DFT results

| Crystal | Functional | Remark | Result |
|---|---|---|---|
| Zn0.53In0.22Ga0.16Sn0.09O1.28 glass | r2SCAN+rVV10 | a learned potential made the glass; this method failed its lab check; its conductivities tend to be low | vibrational thermal conductivity at 600 K in the Allen–Feldman model 0.869 W/m-K |
| amorphous Si85Mg15 oxynitride with 50% N | r2SCAN+rVV10 | a learned potential made the glass; this method failed its lab check; its conductivities tend to be low | vibrational thermal conductivity at 100 K in the Allen–Feldman model 0.472 W/m-K; vibrational thermal conductivity at 150 K in the Allen–Feldman model 0.725 W/m-K; vibrational thermal conductivity at 200 K in the Allen–Feldman model 0.913 W/m-K; vibrational thermal conductivity at 250 K in the Allen–Feldman model 1.05 W/m-K; vibrational thermal conductivity at 400 K in the Allen–Feldman model 1.30 W/m-K; vibrational thermal conductivity at 500 K in the Allen–Feldman model 1.38 W/m-K |
| Ge0.36Te0.64 glass | r2SCAN+rVV10 | a learned potential made the glass; this method failed its lab check; its conductivities tend to be low | vibrational thermal conductivity at 600 K in the Allen–Feldman model 0.145 W/m-K |
| amorphous Al52Ta18Ti17Si13 oxide | r2SCAN+rVV10 | a learned potential made the glass; this method failed its lab check; its conductivities tend to be low | vibrational thermal conductivity at 600 K in the Allen–Feldman model 1.20 W/m-K |
| W0.4Pb0.36Te0.24O2.04 glass | r2SCAN+rVV10 | a learned potential made the glass; this method failed its lab check; its conductivities tend to be low | vibrational thermal conductivity at 600 K in the Allen–Feldman model 0.456 W/m-K |
| amorphous Zn42Sn27Ge18Al13 oxide | r2SCAN+rVV10 | a learned potential made the glass; this method failed its lab check; its conductivities tend to be low | vibrational thermal conductivity at 100 K in the Allen–Feldman model 0.433 W/m-K; vibrational thermal conductivity at 150 K in the Allen–Feldman model 0.573 W/m-K; vibrational thermal conductivity at 200 K in the Allen–Feldman model 0.668 W/m-K; vibrational thermal conductivity at 250 K in the Allen–Feldman model 0.734 W/m-K; vibrational thermal conductivity at 400 K in the Allen–Feldman model 0.839 W/m-K; vibrational thermal conductivity at 500 K in the Allen–Feldman model 0.871 W/m-K |
| Zn0.49Ga0.25Zr0.2In0.06O1.35 glass | r2SCAN+rVV10 | a learned potential made the glass; this method failed its lab check; its conductivities tend to be low | vibrational thermal conductivity at 100 K in the Allen–Feldman model 0.471 W/m-K; vibrational thermal conductivity at 150 K in the Allen–Feldman model 0.620 W/m-K; vibrational thermal conductivity at 200 K in the Allen–Feldman model 0.721 W/m-K; vibrational thermal conductivity at 250 K in the Allen–Feldman model 0.790 W/m-K; vibrational thermal conductivity at 400 K in the Allen–Feldman model 0.896 W/m-K; vibrational thermal conductivity at 500 K in the Allen–Feldman model 0.928 W/m-K |
| Hf0.92Si0.08O2 glass | r2SCAN+rVV10 | a learned potential made the glass; this method failed its lab check; its conductivities tend to be low | vibrational thermal conductivity at 100 K in the Allen–Feldman model 0.395 W/m-K; vibrational thermal conductivity at 150 K in the Allen–Feldman model 0.543 W/m-K; vibrational thermal conductivity at 200 K in the Allen–Feldman model 0.656 W/m-K; vibrational thermal conductivity at 250 K in the Allen–Feldman model 0.739 W/m-K; vibrational thermal conductivity at 400 K in the Allen–Feldman model 0.875 W/m-K; vibrational thermal conductivity at 500 K in the Allen–Feldman model 0.918 W/m-K |